Relaxed structures from a DFT study of interstitial H near the interface of orthorhombic Hf0.5Zr0.5O2(100) on amorphous SiO2

They can include metastable forms and reference structures, such as a clean host or a free molecule. Learned potentials proposed many of the starting structures, and made any amorphous part.

A periodic cell (HHf50O348Si74Zr50, net moment 1 μB), relaxed in HSE06:
523
Lattice="11.3553 11.343 0 -11.2586 11.343 0 0 0 25.8547" pbc="T T T"
O -1.62 7.98 0.019
O -1.568 19.329 0.045
O -0.11 10.254 0.053
O -0.053 21.59 0.068
O 2.882 5.996 0.158
O -6.348 7.644 0.24
O 4.961 7.631 0.202
O -4.514 12.412 0.175
O 6.786 12.405 0.184
O 2.932 17.342 0.163
O 0.349 6.784 0.317
O -4.038 8.848 0.26
O 7.269 8.84 0.272
O -1.945 13.236 0.285
O 9.355 13.222 0.288
O 0.397 18.128 0.331
O -8.853 10.922 0.387
O 2.451 10.914 0.362
O -6.358 15.476 0.397
O 4.946 15.475 0.416
Zr -2.195 4.122 0.961
Hf 1.091 4.973 0.966
Hf 3.552 9.271 0.998
Zr -8.848 13.181 0.964
Zr 2.46 13.174 0.961
Zr -2.144 15.469 0.963
Hf 1.144 16.316 0.956
Hf -7.745 9.297 1.065
Zr -0.022 8.593 1.209
Zr 0.034 19.934 1.228
Zr 4.646 5.835 1.3
Zr -4.476 10.694 1.283
Zr 6.826 10.688 1.286
Zr 4.696 17.183 1.306
Hf -3.083 7.396 1.407
Hf -0.802 11.947 1.441
Hf 10.509 11.947 1.446
Hf -5.348 14.13 1.361
Hf 5.956 14.124 1.376
Hf -3.035 18.742 1.429
O -0.403 3.695 1.845
O 8.785 10.745 1.771
O -2.524 10.756 1.752
O -7.019 12.964 1.788
O 4.287 12.956 1.794
O -0.346 15.06 1.85
O -4.718 6.203 1.875
O 1.855 8.471 1.872
O -4.671 17.556 1.872
O 1.911 19.806 1.896
O 2.012 3.411 2.444
O -5.99 10.097 2.41
O 5.284 10.092 2.37
O -3.572 14.675 2.429
O 7.732 14.666 2.441
O 2.066 14.751 2.444
O 0.928 1.095 2.467
O 0.979 12.432 2.458
O -2.424 5.61 2.594
O -1.409 7.931 2.567
O 4.149 7.897 2.588
O -2.377 16.961 2.607
O -1.363 19.284 2.595
O 3.201 5.589 2.663
O -7.149 7.923 2.666
O -0.293 10.24 2.689
O -4.786 12.373 2.746
O 3.248 16.935 2.663
O -0.229 21.579 2.701
O 6.522 12.352 2.759
O 0.686 6.135 2.925
O 0.752 17.507 2.942
O -3.824 8.695 2.961
O 7.463 8.715 2.996
O -8.292 10.753 3.039
O 3.007 10.75 3.05
O -5.965 15.402 2.987
O 5.34 15.397 3.007
O -1.519 1.622 3.116
O -1.464 12.98 3.104
Zr 0.262 2.857 3.623
Zr 2.408 7.332 3.609
Zr 4.625 11.843 3.621
Zr -6.666 11.864 3.62
Zr 0.312 14.189 3.619
Zr 2.476 18.678 3.622
Zr -4.249 5.127 3.662
Zr -2.044 9.697 3.731
Zr 9.266 9.714 3.733
Zr -4.213 16.462 3.663
Hf 5.569 8.572 3.893
Hf 3.438 4.094 4.038
Hf -1.004 6.304 4.026
Hf -5.655 8.606 3.969
Hf -10.049 10.895 3.99
Hf 1.246 10.875 3.986
Hf -3.31 13.157 4.017
Hf 7.997 13.168 4.022
Hf 3.477 15.429 4.023
Hf -0.947 17.642 4.03
O 5.835 6.57 4.438
O -0.966 4.243 4.525
O -5.469 6.551 4.479
O 1.183 8.789 4.473
O -3.207 11.107 4.529
O -7.749 13.342 4.469
O 3.571 13.346 4.466
O -0.889 15.59 4.525
O 1.304 20.146 4.51
O 8.093 11.102 4.566
O 0.512 1.294 5.033
O 5.136 10.33 5.024
O -6.239 10.359 5.033
O 0.572 12.626 5.029
O 2.75 5.82 5.124
O -1.744 8.101 5.059
O 3.778 8.135 5.13
O -3.938 14.903 5.05
O 7.358 14.92 5.062
O 2.804 17.171 5.125
O -1.706 19.454 5.095
O 1.687 3.556 5.236
O -2.828 5.833 5.228
O 1.745 14.895 5.237
O -2.755 17.149 5.24
O -7.356 8.094 5.267
O -0.597 10.389 5.279
O -5.055 12.649 5.343
O 6.239 12.686 5.339
O -0.538 21.732 5.276
O 0.185 6.534 5.718
O -4.34 8.836 5.671
O -8.832 11.099 5.72
O 2.507 11.098 5.699
O -2.071 13.365 5.746
O -6.526 15.62 5.68
O 4.743 15.632 5.71
O 0.235 17.888 5.73
O 6.991 8.799 5.754
O 9.211 13.371 5.764
H 6.171 8.466 6.229
Zr -2.189 4.093 6.305
Zr 4.591 6.427 6.256
Zr 0.077 8.631 6.267
Zr -4.448 10.905 6.293
Zr 6.865 11.012 6.324
Zr 2.37 13.141 6.282
Zr -8.946 13.153 6.289
Zr -2.129 15.394 6.301
Zr 4.626 17.709 6.287
Zr 0.145 19.993 6.273
Hf -3.185 7.441 6.594
Hf -7.649 9.697 6.618
Hf 3.668 9.668 6.592
Hf -0.881 11.978 6.617
Hf 10.419 11.989 6.62
Hf 1.387 5.15 6.662
Hf -5.401 14.247 6.658
Hf 5.906 14.269 6.67
Hf 1.423 16.483 6.664
Hf -3.004 18.679 6.663
O -4.881 6.253 7.116
O 1.916 8.594 7.129
O -4.771 17.586 7.128
O 1.977 19.925 7.143
O -0.356 3.998 7.173
O -2.627 10.86 7.184
O 8.681 10.856 7.198
O -7.12 13.109 7.187
O 4.198 13.113 7.187
O -0.293 15.323 7.169
O 0.83 1.15 7.596
O -1.416 7.975 7.642
O 5.444 10.238 7.632
O 0.889 12.484 7.59
O 3.148 5.684 7.717
O -5.898 10.256 7.654
O -3.624 14.792 7.716
O 7.679 14.801 7.726
O 3.207 17.021 7.694
O -1.3 19.295 7.685
O -2.532 5.71 7.845
O -0.271 10.235 7.83
O -0.223 21.578 7.83
O 1.994 3.411 7.935
O -7.031 8.003 7.87
O 4.247 8.022 7.884
O 2.051 14.751 7.943
O -2.424 17.023 7.859
O -4.731 12.519 7.986
O 6.582 12.524 7.972
O 0.756 6.296 8.335
O -3.784 8.594 8.323
O 7.556 8.552 8.334
O -1.527 1.782 8.422
O -8.232 10.846 8.371
O 3.09 10.848 8.354
O -1.475 13.128 8.418
O -6.004 15.32 8.42
O 5.3 15.328 8.425
O 0.832 17.608 8.355
Zr 0.186 2.906 8.949
Zr -4.359 5.245 8.919
Zr 2.5 7.442 8.88
Zr -2.076 9.756 8.885
Zr 9.23 9.75 8.9
Zr -4.321 16.58 8.906
Zr 2.56 18.791 8.889
Zr -6.509 12.008 8.961
Zr 4.792 11.998 8.957
Zr 0.242 14.237 8.951
Hf -10.079 10.839 9.149
Hf 1.239 10.832 9.139
Hf -1.093 6.44 9.179
Hf -1.005 17.771 9.223
Hf 3.429 4.078 9.339
Hf -5.597 8.731 9.291
Hf 5.723 8.714 9.291
Hf -3.32 13.288 9.35
Hf 7.995 13.297 9.361
Hf 3.479 15.401 9.357
O -5.596 6.637 9.688
O 5.704 6.63 9.686
O 1.222 8.79 9.657
O 1.268 20.126 9.659
O -0.988 4.377 9.825
O -0.91 15.714 9.846
O -2.99 11.301 9.978
O 8.318 11.302 9.976
O -7.712 13.337 9.993
O 3.606 13.328 9.996
O 0.653 1.238 10.098
O 0.712 12.572 10.094
O -1.697 8.181 10.232
O -6.131 10.495 10.244
O 5.196 10.489 10.224
O 2.735 5.857 10.269
O 2.793 17.191 10.263
O -1.635 19.52 10.253
O -2.886 5.998 10.402
O -0.577 10.401 10.363
O -3.94 15.066 10.412
O 7.363 15.076 10.414
O -2.824 17.332 10.403
O -0.53 21.744 10.368
O -7.406 8.226 10.549
O 1.613 3.57 10.62
O 3.915 8.227 10.559
O -5.053 12.821 10.63
O 6.26 12.822 10.627
O 1.677 14.899 10.635
O -4.277 8.986 10.941
O 7.042 8.983 10.938
O 0.012 6.577 11.01
O -6.586 15.678 11.042
O 0.085 17.922 11.033
O -2.137 2.238 11.14
O -9.035 10.867 11.117
O 2.292 10.863 11.112
O -2.083 13.576 11.14
O 4.724 15.676 11.051
Zr 0.132 8.688 11.444
Zr 4.513 17.777 11.45
Zr -2.255 4.307 11.495
Zr 4.464 6.429 11.452
Zr -9.073 12.919 11.505
Zr 2.235 12.907 11.512
Zr -2.208 15.638 11.498
Zr 0.191 20.04 11.459
Zr -4.562 10.991 11.682
Zr 6.747 10.99 11.678
Hf -1.273 11.772 11.665
Hf 10.036 11.778 11.668
Hf -3.067 7.587 11.834
Hf -3.01 18.923 11.837
Hf 1.238 5.291 11.852
Hf 1.294 16.617 11.867
Hf -5.348 14.416 12.101
Hf 5.961 14.416 12.11
O -4.915 6.413 12.154
O 6.395 6.413 12.151
O 1.82 8.261 12.287
Hf -7.948 9.537 12.32
Hf 3.355 9.517 12.316
O 1.879 19.619 12.299
O -0.437 4.013 12.515
O -0.387 15.352 12.527
O 0.276 1.506 12.593
O -2.849 11.149 12.597
O 8.457 11.155 12.595
O 0.329 12.846 12.594
O 3.012 5.839 12.835
O 3.063 17.185 12.837
O -1.411 8.21 12.881
O -0.34 10.353 12.944
O -1.355 19.55 12.89
O -0.296 21.7 12.949
O -2.522 5.834 12.99
O -7.792 12.346 12.962
O 3.512 12.359 12.973
O -2.47 17.172 12.991
O -6.13 10.421 13.085
O 5.167 10.422 13.071
O -5.177 12.64 13.131
O 6.128 12.636 13.131
O -6.681 7.774 13.179
O 4.627 7.768 13.185
O -3.803 15.183 13.223
O 7.504 15.186 13.227
O 1.896 3.294 13.266
O 1.943 14.641 13.281
Si 0.284 2.888 13.406
Si 0.333 14.224 13.415
O -4.008 8.32 13.527
O 7.301 8.318 13.526
Si -5.191 7.275 13.568
Si 6.119 7.271 13.567
O -6.728 14.779 13.564
O 4.582 14.783 13.572
O 0.807 5.868 13.773
Si -6.466 11.876 13.779
Si 4.838 11.873 13.778
O 0.862 17.212 13.782
Si -0.968 9.302 14.021
Si -0.92 20.647 14.027
Si -3.491 5.187 14.143
Si -3.44 16.525 14.142
O -8.587 9.885 14.189
O 2.714 9.874 14.181
Si 2.281 6.14 14.324
Si 2.335 17.491 14.329
Si 3.166 3.525 14.379
Si 3.219 14.873 14.388
O -4.813 6.058 14.611
O -4.761 17.397 14.609
O 0.31 8.745 14.817
O 0.362 20.098 14.824
O -0.267 2.681 14.859
O -0.222 14.013 14.866
O -2.097 9.611 15.136
O 9.206 9.612 15.138
O 2.896 4.902 15.171
O 2.533 7.456 15.198
Si 1.879 8.943 15.182
O 2.955 16.254 15.175
O 2.585 18.809 15.202
Si 1.931 20.297 15.189
O -6.499 12.031 15.405
O 4.808 12.026 15.405
O -2.62 5.005 15.486
O -8.397 13.709 15.47
O 2.918 13.717 15.483
O -2.565 16.346 15.483
O -10.904 11.642 15.989
O 0.401 11.639 15.995
Si -0.246 1.775 16.194
Si -0.206 13.111 16.204
Si -7.163 13.182 16.366
Si 4.154 13.18 16.369
O -1.791 7.361 16.458
O -6.209 14.499 16.537
O 5.117 14.49 16.543
O -1.74 18.705 16.457
Si -2.089 8.95 16.631
O -1.759 12.924 16.603
O 9.558 12.935 16.597
Si -2.043 20.294 16.632
Si -1.905 5.777 16.73
O 1.79 9.557 16.698
Si -1.856 17.12 16.728
O 1.836 20.91 16.707
O -0.512 5.018 17.055
O -0.465 16.36 17.064
Si 0.553 10.493 17.155
Si 0.594 21.845 17.157
O 0.544 2.645 17.302
O 0.577 13.982 17.316
O -3.777 14.407 17.331
O 7.545 14.404 17.349
O -3.512 9.152 17.431
O 7.793 9.15 17.433
O -0.848 9.681 17.396
O -0.805 21.029 17.396
Si -5.235 14.922 17.754
Si 6.085 14.915 17.764
O -7.594 12.744 17.871
O 3.721 12.742 17.874
Si -2.571 13.507 17.866
Si 8.757 13.507 17.871
Si -0.222 3.816 18.116
O -2.685 5.57 18.114
Si -0.191 15.156 18.126
O -5.179 16.498 18.147
O -2.645 16.916 18.106
O 6.137 16.49 18.157
O -10.47 11.339 18.515
O 0.867 11.319 18.513
O -1.563 3.095 18.708
O -3.176 12.277 18.701
O 8.167 12.267 18.702
O -1.539 14.439 18.705
Si -4.228 8.912 18.895
Si 7.079 8.913 18.898
Si -3.98 5.806 19.01
O -5.719 14.092 19.049
Si -3.939 17.15 19.003
O 5.6 14.082 19.058
O -5.841 9.056 19.187
O 5.467 9.06 19.189
O 0.667 4.331 19.332
O -4.002 7.377 19.293
O 7.303 7.377 19.295
Si -7.024 13.191 19.341
Si 4.29 13.185 19.345
O 0.686 15.665 19.354
O 1.281 6.893 19.694
O 1.323 18.223 19.698
O -3.515 9.948 19.909
O 7.794 9.947 19.912
Si 0.321 10.936 19.984
Si -2.806 11.39 19.993
Si 8.506 11.388 20.007
O 0.626 20.699 20.047
Si 0.367 22.273 19.991
O 0.571 9.364 20.084
O -1.234 11.22 20.098
O -6.573 11.877 20.139
O 4.734 11.868 20.14
O 10.073 11.208 20.156
O -3.852 5.061 20.43
Si 1.162 5.429 20.373
O -8.215 8.694 20.417
O 3.094 8.703 20.422
O -7.979 14.001 20.386
O 3.338 13.998 20.391
O -3.81 16.395 20.416
Si 1.195 16.765 20.388
Si 1.557 8.221 20.581
Si -6.612 8.785 20.611
Si 4.698 8.786 20.614
Si 1.602 19.559 20.571
O 2.628 5.088 20.923
O 2.661 16.419 20.932
O 1.031 11.773 21.15
O -10.253 11.744 21.156
O -6.188 15.68 21.236
O 5.115 15.702 21.227
O -3.259 12.2 21.289
O 8.022 12.211 21.284
Si 3.554 3.892 21.436
O -6.097 7.446 21.363
O 5.214 7.442 21.357
Si 3.606 15.236 21.436
O 0.183 5.515 21.665
O -6.252 9.936 21.695
O 5.06 9.933 21.703
Si -6.578 11.504 21.718
Si 4.723 11.5 21.721
Si -4.679 15.941 21.695
Si 6.622 15.954 21.703
O 0.225 16.868 21.685
O 1.072 7.927 22.102
O 1.105 19.287 22.093
O -4.028 14.583 22.25
O 7.26 14.59 22.261
O -7.993 11.763 22.393
O 3.3 11.751 22.382
Si -4.015 12.99 22.436
Si 7.274 12.997 22.44
O -5.508 12.39 22.54
O 5.782 12.395 22.547
Si -9.567 11.973 22.583
Si 1.73 11.983 22.573
O -4.804 5.762 22.842
Si 0.458 6.609 22.835
O -4.744 17.096 22.83
Si 0.5 17.974 22.844
Si -5.831 7.017 22.904
Si 5.487 7.006 22.894
O 3.336 3.65 23.027
O 3.402 14.994 23.031
O 1.373 2.104 23.172
O 1.43 13.458 23.169
O 4.109 6.659 23.647
O -0.895 6.758 23.696
O 6.205 8.197 23.749
O -10.072 10.899 23.697
O 1.217 10.909 23.683
O 4.149 18.02 23.663
O -0.852 18.126 23.709
O -5.126 8.212 23.762
O -3.175 12.741 23.799
O 8.117 12.741 23.801
O 1.628 6.193 23.851
O 1.671 17.573 23.864
Si 2.483 2.835 24.143
Si 2.542 14.181 24.142
Si 2.845 6.916 24.654
Si 2.889 18.287 24.675
O -7.967 13.075 24.981
O 3.346 13.075 24.981
O 2.681 8.45 25.135
Si 5.905 8.662 25.248
O 2.733 19.813 25.176
Si -1.109 6.441 25.287
Si -5.418 8.673 25.264
Si -10.163 11.086 25.283
Si 1.133 11.092 25.27
Si 7.973 13.245 25.302
Si -3.325 13.252 25.297
Si -1.062 17.793 25.298
O 1.855 3.571 25.501
O 1.91 14.917 25.499
O -0.574 16.149 25.544
O -0.624 4.799 25.55
O -6.09 10.097 25.646
O 5.228 10.087 25.615
O 7.489 14.745 25.665
O -3.81 14.753 25.654
O 0.588 1.207 25.8
O -2.659 5.895 25.836
O 0.638 12.556 25.795
O -2.608 17.248 25.851
